Simulation summary

compound, space group, system, theory, remark, result
"silanol-terminated SiO2 (α-cristobalite, (101) face) with 4.9 single ≡Si–OH sites per nm²", -, "surface O atom (bonded to Si, and to Zn of the adsorbate; 0.3 Å below the adsorbate-free surface's top heavy atom) beside the adsorbed product of the step O-SiMe3* + ZnEt2 → O-ZnEt* + SiMe3Et (earlier: SiMe3(NMe2) binds at O-H and loses NMe2 as HNMe2), areal coverage of 0.61 per square nanometer", r²SCAN+rVV10, the product may have lower forms, bond length O-Si 1.58 Å; bond length O-Zn (to the adsorbate) 1.80 Å
Ga2O3 with an amorphous structure, -, "Ga atom (bonded to 4 O; 2.25 Å from the defect) at an O vacancy holding two H (charge +2; as one H on metal and a hydroxyl; the missing O was bonded to 3 Ga; nearest metals Ga at 1.8 Å, Ga at 1.9 Å, Ga at 2.2 Å, Ga at 2.8 Å and Ga at 2.9 Å)", r2SCAN, "not checked against measurements; a learned potential made the glass; without the cell's charged background, about 0.2 eV higher per unit of positive charge; with the core hole its sign may differ", initial-state Ga 1s binding-energy shift (relative to its element's mean in the defect-free film) 0.35 eV; initial-state Ga 1s binding-energy shift (relative to the same atom without the defect) 0.23 eV
CuAl2 (copper dialuminide), "I4/mcm, #140", "isolated [100] nanowire with a diameter of 1.48 nm, made, modeled as a periodic Al48Cu24 cell of 72 atoms", PBEsol on rescaled r²SCAN geometries, this method missed its lab check on elements' work functions; partly reconstructed from the ideal cut, work function 4.29 eV
amorphous In-Zn oxide (In:Zn = 5:1), -, "O atom (bonded to 3 In and 1 Zn; 3.91 Å from the defect) at interstitial H (charge -1; as H on metal; nearest metals In at 1.8 Å, In at 2.6 Å, In at 2.7 Å, In at 3.0 Å and In at 3.1 Å)", HSE06 on r²SCAN geometries, such values missed their lab check; a learned potential made the glass; usually not the lowest form at this charge, quadrupole coupling C_Q of ¹⁷O -2.86 MHz
SiCl3N(C(CH3)(NCH3))(CH3) on Ni/Si-terminated NiSi(111), -, -, rev-vdW-DF2, "this method missed its lab check on binding energies; a lower, chelated state may have been missed", harmonic free energy of adsorption at 10 Pa (200 °C) 0.39 eV; harmonic free energy of adsorption at 10 Pa (300 °C) 0.72 eV; harmonic free energy of adsorption at 10 Pa (400 °C) 1.05 eV
bare NiAl(110), -, "C atom (in a molecule with no bond to the surface; bonded to H, 2 C and Ru; one of 8 alike) of intact adsorbed Ru(EtCp)2, coverage 1.08 per nm²", r²SCAN on r²SCAN+rVV10 geometries, the hole is probably overscreened in this small cell, "Bader charge of C (with the core hole, counting its charge) -1.21 e; adsorbate's gain of Bader electrons with the core hole (which overstates the charge transfer) 0.29"
rhombohedral YOF, R-3m, Ta on Y's site, HSE06, "spin-orbit coupling matters here, and is left out; less sure for a partly filled d or f shell; the carriers may be the host's own; a charge may not be stable; the host's gap may be too narrow", transition level above valence band (0/-2) 6.04 eV; transition level below conduction band (0/-2) 0.59 eV; transition level above valence band (-2/-3) 6.29 eV; transition level below conduction band (-2/-3) 0.34 eV
Pt (platinum), "Fm-3m, #225", "tensile loading in the [110] direction, uniaxial stress state", RPBE, sensitive to the electronic smearing, true tensile stress (at 3.8% tensile strain) 1.95 GPa; true tensile stress (at 5% tensile strain) 1.76 GPa; true tensile stress (at 7.5% tensile strain) 0.81 GPa